Calculated properties

Within LAK on r2SCAN geometries, a Zn atom (neighbours O at 1.89, 1.95 and 2.02 Å; H at 1.71 Å; nearest metal Zn at 2.86 Å; 1.71 Å from the defect) at interstitial H (charge -1; as H on metal; nearest metals Zn at 1.7 Å, Zn at 1.8 Å, Zn at 1.9 Å, Zn at 2.4 Å and Ga at 3.1 Å) in amorphous phase of In-Ga-Zn-O with 1:3:6 cation stoichiometry (remark: such values missed their lab check; a learned potential made the glass; usually not the lowest form at this charge; includes a lasting rearrangement of the glass; the sign means little, as η is near 1) is found to have a ⁶⁷Zn NQCC (C_Q) of 27.1 MHz and a quadrupole asymmetry parameter η of 0.98. Within DD-RSH-CAM, Si-site Fe (FeSi) in zircon-type HfSiO4 (remark: this method missed its lab check on levels) is found to have a zero-phonon line (ZPL) for hole capture at q = -2 of 6.60 eV, a dFC (hole capture, initial charge state -2) of 1.04 eV, a mean phonon energy Eph for capture of a hole by the -2 charge state of 91 meV, a lower bound on the electron–phonon coupling strength (Huang–Rhys S) for hole capture at defect charge -2 of 11.4, a classical barrier ΔEb for non-radiative hole capture in the -2 charge state of 7.45 eV and a PL band maximum ħω_max for radiative capture of a VBM hole in charge state -2 of 5.56 eV. A surface Ni atom (bonded to 4 Si, and to Cl of the adsorbate; 0.1 Å above the adsorbate-free surface's top heavy atom) beside intact adsorbed WCl5 on bare NiSi(010), in the setting Pnma, whose b is the shortest axis (coverage 0.89 per nm²) was studied in r2SCAN ΔSCF on r2SCAN+rVV10 geometries (remark: its lab check passed, but had no case like this; the thin slab distorts; the surface is metastable, as it has a lower form; at best metastable, as a reacted form is lower), where its Ni 2p3/2 core-level shift with respect to the substrate line equals -0.90 eV, its Ni 2p3/2 BE shift from the substrate line (initial-state part only) equals -0.83 eV and its core-hole screening contribution to the Ni 2p3/2 BE shift relative to the substrate signal equals -0.07 eV. A Zn atom (neighbours O at 1.95, 1.98, 1.98 and 2.13 Å; nearest metal Zn at 2.66 Å; 4.02 Å from the defect) at an O vacancy holding one H (charge 0; as H on metal; the missing O was bonded to 1 Ga and 3 Zn; nearest metals Zn at 1.9 Å, Zn at 2.1 Å, Ga at 2.1 Å, Zn at 3.0 Å and Ga at 3.3 Å) in Ga-Zn-O in the amorphous phase (Ga:Zn at. ratio 1:1) was studied in HSE06 on r2SCAN geometries (remark: a learned potential made the glass; the structure isn't a minimum in HSE06; it may ionize in a larger cell; this form is never the stable one in HSE06), where its s-channel spin population in the atom's projector augmented-wave sphere equals 0.021 electrons, its p contribution to the atom's net spin in its projector augmented-wave (PAW) sphere equals 0.011 electrons and its d spin density integrated over the atom's PAW sphere equals 0.007 electrons. the gas-phase ligand exchange TaCp(CO)4 + AlCl3 → TaCl(CO)4 + AlCpCl2 was studied in transition-state theory with Eckart tunneling on ωB97M-V//ωB97X-D3(BJ) (remark: not checked against measurements), where its log10 of the bimolecular rate constant in cm³/(molecule·s) at 100 °C (high-pressure limit) equals -29.3, its log10 of the bimolecular rate constant in cm³/(molecule·s) at 200 °C (high-pressure limit) equals -24.9, its log10 of the bimolecular rate constant in cm³/(molecule·s) at 300 °C (high-pressure limit) equals -22.4 and its log10 of the bimolecular rate constant in cm³/(molecule·s) at 400 °C (high-pressure limit) equals -21.2. The Ga recoil in GaSb (space group F-43m) (6.91 eV transferred to an atom coordinated to 4 Sb, single event, 144 atoms per cell, 0 K, initial momentum along [0.34 0.92 -1], 49° off the direction to a bonded atom, Ga lying 4.2 Å downrange at a lateral offset of 1.1 Å) was studied in PBEsol on r2SCAN geometries (remark: not checked against measurements), where its total formation energy of the relaxed residual defects equals 3.18 eV. An O atom (bonded to 1 In and 3 Zn; 2.70 Å from the defect) at interstitial H (charge +1; as a hydroxyl; nearest metals Zn at 2.2 Å, Zn at 2.4 Å, Zn at 2.4 Å, Zn at 2.7 Å and In at 2.7 Å) in amorphous In-Zn oxide (In:Zn = 1:5) was studied in LAK on r2SCAN geometries (remark: such values missed their lab check; a learned potential made the glass; includes a lasting rearrangement of the glass), where its ¹⁷O quadrupolar coupling constant C_Q equals -2.92 MHz. Be impurity in Ti5Si3 (space group P63/mcm) (chemical-potential range limited by precipitation of the pure elements or by vacancies forming spontaneously, without other compounds as competing phases) was studied in r2SCAN (remark: this method missed its lab check; this route is in doubt), where its activation energy for Ti-vacancy-mediated diffusion at equilibrium under Ti-rich conditions, referenced to the most stable site equals 7.36 eV and its activation energy for Ti-vacancy-mediated diffusion at equilibrium under Si-rich conditions, referenced to the most stable site equals 3.99 eV. A Zn atom (bonded to 4 O; 2.80 Å from the defect) at an O vacancy (charge 0; the missing O was bonded to 1 In, 2 Ga and 1 Zn; nearest metals In at 1.6 Å, Ga at 1.7 Å, Ga at 2.3 Å, Zn at 2.8 Å and Ga at 3.4 Å) in amorphous phase of In-Ga-Zn-O with 2:3:1 cation stoichiometry was studied in r2SCAN (remark: not checked against measurements; a learned potential made the glass; with the core hole its sign may differ), where its initial-state Zn 1s core-level binding energy shift relative to the Zn average in the defect-free film equals 0.24 eV and its Zn 1s binding energy shift in the initial-state approximation, relative to the same atom without the defect equals 0.22 eV. Within r2SCAN+rVV10 on rev-vdW-DF2 geometries, an ordered monolayer of the sulfonic acid C18H38O3S (R-SO3H → RSO3* + ½ H2, R = octadecyl) on clean silver (111) surface (remark: not checked against measurements; a small difference, which magnifies errors) is found to have a ΔE_rxn per additional molecule for a coverage change from 3.47 to 3.97 nm⁻² (exothermic if negative) of -2.8 eV and a ΔE_rxn per additional molecule for a coverage change from 3.97 to 4.63 nm⁻² (exothermic if negative) of -3.1 eV. Within rev-vdW-DF2, the reaction Ir(CH2CHCH2)3* → Ir(CH2CHCH2)2* + CH2CHCH2* on Ir(111) precovered with 3.7 CH3C per nm² (1.61 nm² cell) (remark: this method missed its lab check on clean surfaces' barriers; it binds differently on the clean surface; the clean surface's cell may differ in width; the clean surface's value is doubtful) is found to have a ΔETS relative to the clean surface (gas-phase reference for both) of 1.56 eV. An O atom (of a hydroxyl; neighbours Ga at 1.86 Å (which has 5 O), In at 2.24 Å (6 O); H at 0.996 Å; 1.0 Å from the defect) at interstitial H (charge +1; as a hydroxyl; nearest metals Ga at 2.4 Å, In at 2.6 Å, In at 2.8 Å, In at 2.9 Å and Zn at 3.2 Å) in amorphous phase of In-Ga-Zn-O with 10:1:1 cation stoichiometry (1 eV smearing, energy calibration from the experimental ZnO peak position) was studied in LAK with a full core hole on r2SCAN geometries (remark: not checked against measurements; a learned potential made the glass; includes a lasting rearrangement of the glass), where its X-ray absorption cross-section σ at O K-edge peak 1 of 3 equals 0.97 Mb, its peak absorption cross section at the oxygen K edge (2nd peak out of 3) equals 1.60 Mb and its peak absorption cross section σ_peak at the oxygen K edge (3rd peak out of 3) equals 0.35 Mb. Within RPBE//r2SCAN+rVV10, the ligand transfer F* + CCl4 → Cl* + CFCl3, which hands Cl to a top Zr atom (originally bonded to 5 F and 3 O) on fluorinated monoclinic ZrO2(-111), with 18.0 F per nm² (1.33 nm² cell) (remark: r2SCAN+rVV10 missed its lab check on barriers; other bonds change too; the product has a lower form; the saddle may be that of another motion; the starting site has a lower form; the surface is metastable, as it has a lower form) is found to have an overall energy barrier, desorption included (largest energy rise from any state to any later state) of 1.63 eV. Within BEEF-vdW on rev-vdW-DF2 geometries, an ordered monolayer of the alkyne C6H10 (R-C≡CH → RCC* + ½ H2, R = butyl) on clean aluminum (111) surface (Γ = 3.63 molecules nm⁻², 1/cell) (remark: this kind of calculation missed its lab check; such changes were mostly too negative; a thicker slab binds a little more weakly) is found to have a work-function modification Δϕ due to the coating of -1.06 eV. the reaction Cu(dmap)2* → Cu(dmap)* + dmap* on Al-terminated θ-CuAl2(001) precovered with 5.5 C2H5 per nm² (1.83 nm² cell, dmap: 1-dimethylamino-2-propoxide) was studied in optB88-vdW//rev-vdW-DF2 (remark: the same calculation in rev-vdW-DF2 missed its lab check on clean surfaces' barriers; the surface itself rearranges; the layer rearranges into a higher form than its reference, and a lower one may exist; an adsorbed state may be short-lived; it may split as it lands), where its intrinsic activation energy of the surface step, from the adsorbed reactant equals 0.49 eV. Within PBE0-D3(BJ)//ωB97X-D3(BJ), the product complex of the gas-phase ligand exchange Ga(CH3)3 + Al(N(CH3)2)3 → Ga(N(CH3)2)(CH3)2 + Al(N(CH3)2)2(CH3) (singlet) (remark: not checked against measurements) is found to have an enthalpy at 298 K with respect to the infinitely separated reactants of -194.0 kJ mol⁻¹. Within r2SCAN+rVV10, isolated Mn_ad on Cu(100) (biaxial tension, ε = 3%) (remark: not checked against measurements) is found to have an adatom migration barrier for hopping in the most favorable direction of 0.474 eV and an adatom–substrate atom exchange barrier of 0.661 eV. Within LAK + Landauer transport, magnesium at a Σ3 (112)[1-10] symmetrical tilt grain boundary in face-centered cubic rhodium (solute in place of Rh, solute density per area 5.65 nm⁻²) (remark: the same calculation in r2SCAN missed its lab check on pure metals' clean boundaries; the solute changed the boundary's structure; may not be converged) is found to have a solute-induced increase in specific grain boundary resistance of 0.253 fΩ m², a resistance–area product (RA) of 0.600 fΩ m², a mean electron reflection probability of 58.4 % and an area-normalized Landauer conductance of 0.9719 ×10¹⁵ S/m². Within harmonic transition-state theory on rev-vdW-DF2, the bond-breaking step that turns adsorbed CH2NH2 into adsorbed CH2NH plus hydrogen adatom on Al/Ru-terminated RuAl(110) (remark: this method missed its lab check on barriers) is found to have a log10 kf(200 °C) in s⁻¹ of 5.0, a log10 kf(300 °C) in s⁻¹ of 6.5, a log10 kf(400 °C) in s⁻¹ of 7.6 and a log10 kb (s⁻¹ per site, unit coverages) at 300 °C of 1.3. an N vacancy near the interface of SiO2 on the polar faces of GaN (1.3 Å deep in GaN, interface 1, Ga-face (0001) GaN/SiO2) was studied in r2SCAN (remark: one site in one model; a metastable level in HSE06; the defect moves or rebonds away from this site; includes a wider rearrangement of the stack; a lower state of another sort isn't counted; its rebonding leaves an atom further out short of a bond; the same calculation in HSE06 missed its lab check), where its (+3/+2) charge transition level above the VBM of GaN equals 1.46 eV. The F interstitial (F(i)) in CoSi2 (space group Fm-3m) (after kicking one cobalt atom out of its site) was studied in r2SCAN, where its displacement of the F atom from the nearest ideal Co lattice site equals 0.93 angstrom. O-site C (CO) in rock-salt MgO (spin-polarized, total moment 1 μB at charge state +5 and 0 μB at charge state +4) was studied in HISS (remark: it has rearranged away from the named sites; one charge is never the lowest (negative U); an unsure charge correction; this method missed its lab check), where its transition level (5+/4+) above Ev equals 0.64 eV and its transition level (5+/4+) below Ec equals 7.17 eV. the L12 Al3Sc Σ5 (310)[001] symmetric tilt boundary with Mo replacing Al (solute concentration per unit boundary area: 0.95 nm⁻²) was studied in PBEsol + Landauer transport (remark: the same calculation in r2SCAN missed its lab check on pure metals' clean boundaries; may not be converged), where its solute-induced increase in specific grain boundary resistance equals 0.12 fΩ m², its resistance–area product (RA) equals 1.88 fΩ m², its mean electron reflection probability equals 52.2 % and its area-normalized Landauer conductance equals 0.2780 ×10¹⁵ S/m². Ga diffusion by exchange with a vacancy in MoP (space group P-6m2) (substitutional on the Mo site, paired with V_Mo) was studied in r2SCAN (remark: this method missed its lab check; a structure wasn't relaxed in its final electronic state), where its diffusion activation energy at constant vacancy concentration equals 3.31 eV.